{"compound": "CrWN2", "space_group": "Cm, No. 8", "system": "neutral N self-interstitial (N_{i}), 32-atom supercell", "method": "HSE12", "net spin moment of the cell [μB]": 1.01, "largest spin moment on one atom [μB]": 3.123}
{"compound": "Sc3Rh4Cu(10-10) surface", "space_group": "R-3m, No. 166", "system": "6.4 Å thick film", "method": "DFT-r2SCAN", "mean distance to the nearest neighbour [Å]": 2.561, "distance between the film's outermost nuclei [Å]": 5.329, "shortest distance between two atoms [Å]": 2.425}
{"compound": "CuNb2O6(100) surface", "space_group": "P-1, No. 2", "system": "14.6 Å thick film", "method": "PBEsol+U", "remark": "not the ground state; doubtful: it includes the strain energy of another functional's geometry", "surface energy [J/m2]": 0.85}
{"compound": "HfNb6Mo2", "space_group": "C2/m", "system": "(100) surface, 9.8 Å film", "method": "DFT-r2SCAN", "work function [eV]": 3.81}
{"compound": "HfZr2SSe5", "space_group": "P3m1, No. 156", "system": "As replacing Se (As_{Se}) (site 3 of 5), substituted fraction x = 1/20", "method": "r2SCAN+D3(BJ)", "remark": "doubtful", "net spin moment of the cell [μB]": 0.335, "largest spin moment on one atom [μB]": 0.057}
{"compound": "ZrPdAg(11-20) surface", "space_group": "P63/mmc, No. 194", "system": "9.4 Å thick film", "method": "r2SCAN+SOC", "remark": "doubtful: it includes the strain energy of another functional's geometry", "surface energy [J/m2]": 1.48}
{"compound": "Ba2AgCuTe2F2", "space_group": "P-4m2, No. 115", "system": "neutral vacancy on the Ag sublattice (V_{Ag}), 32-atom supercell", "method": "DFT-r2SCAN", "mean outward shift of the defect site's first shell of neighbours [Å]": -0.150, "largest shift of a host atom [Å]": 0.155}
{"compound": "Ta11W", "space_group": "Cmmm", "method": "PET-OMat-S (machine-learned potential)", "remark": "without LO-TO splitting", "top optical phonon [cm-1]": 162}
{"compound": "Ba2UCoO6", "space_group": "Fm-3m, No. 225", "method": "DFT-PBEsol", "remark": "doubtful", "density of states within about 0.4 eV of the Fermi level [states/eV per atom]": 0.498, "spin polarisation near the Fermi level [%]": -63.15}
{"compound": "Ni8PdAuSn2", "space_group": "P-1, No. 2", "method": "BEEF-vdW", "remark": "doubtful: it includes the strain energy of another functional's geometry", "energy of mixing from Ni4AuSn and Ni4PdSn in the C2/m structure [meV/atom]": 1.425}
{"compound": "Al6N2P3As", "space_group": "Cm", "system": "C substituting for N (site 1 of 2), 1 in 6", "method": "DFT-r2SCAN", "theoretical widest gap near the Fermi level [eV]": 0.829, "theoretical gap between filled and empty levels [eV]": 0.000}
{"compound": "InAl3PAs3", "space_group": "P3m1, No. 156", "system": "neutral vacancy on the As sublattice (V_{As}) (site 2 of 3), 32-atom supercell", "method": "DFT (LDA)", "remark": "doubtful", "net spin moment of the cell [μB]": 0.467, "largest spin moment on one atom [μB]": 0.022}
{"compound": "SrMg2Rh(11-20) surface", "space_group": "R3m, No. 160", "system": "9.2 Å thick film", "method": "HISS", "density of states within about 0.2 eV of the Fermi level [states/eV per atom]": 0.462}
{"compound": "TiRu3Al2", "system": "film, in (010) orientation,, parent-cubic {110} orientation, thickness of about 13 Å, with replacement of the outermost aluminum by silver", "method": "DFT-HSE06", "theoretical band gap [eV]": 0.00}
{"compound": "rock-salt CdS", "space_group": "Fm-3m, No. 225", "method": "HSE06+SOC", "theoretical widest gap near the Fermi level [eV]": 1.223, "theoretical gap between filled and empty levels [eV]": 1.223, "experiment": "CdS (wurtzite, P63mc): band gap = 2.5 eV"}
{"compound": "KZrSe2F", "space_group": "P21/m", "system": "(010) surface, 7.7 Å film", "method": "DFT-r2SCAN", "electron affinity [eV]": 3.26}
{"compound": "Mg2Cd3Se3Te2(11-20) surface", "space_group": "R3m, No. 160", "system": "6.6 Å thick film", "method": "HISS", "theoretical band gap [eV]": 2.85}
{"compound": "Pt6Zn8Al(0001) surface", "space_group": "R-3, No. 148", "system": "10.3 Å thick film", "method": "DFT-PBEsol", "work function [eV]": 4.32}
{"compound": "NiCuAl3(11-20) surface", "space_group": "R3m, No. 160", "system": "8.3 Å thick film", "method": "DFT (LDA)", "density of states within about 0.2 eV of the Fermi level [states/eV per atom]": 0.478}
{"compound": "LaInO", "space_group": "P4/nmm, No. 129", "system": "neutral interstitial H (H_{i}), 24-atom supercell", "method": "DFT-HSE06", "density of states within about 0.4 eV of the Fermi level [states/eV per atom]": 0.321}
{"compound": "SrSb2(010) surface", "space_group": "P21/m, No. 11", "system": "13.0 Å thick film", "method": "PET-MAD-S 1.6 (machine-learned potential)", "surface energy [J/m2]": 0.56}
{"compound": "Ca2CdSb2", "space_group": "Pnma, No. 62", "method": "DFT-PBEsol", "energy of formation [eV/atom]": -0.81}
{"compound": "eta-Fe5Si3", "method": "DFT-HSE06", "density of states within about 0.4 eV of the Fermi level [states/eV per atom]": 0.263, "spin polarisation near the Fermi level [%]": -24.40, "largest spin moment on one atom [μB]": 2.639, "experiment": "ordered moment = 1.05 μB (Mn5Si3 type, for Fe, one of two inequivalent Fe sites)"}
{"compound": "ZnSiN2", "space_group": "R3m, No. 160", "system": "neutral Si self-interstitial (Si_{i}), 28 atoms per supercell, pure elements as reference", "method": "r2SCAN+rVV10", "remark": "doubtful: a label or description may not fit the structure that was computed", "defect formation energy [eV]": 3.46}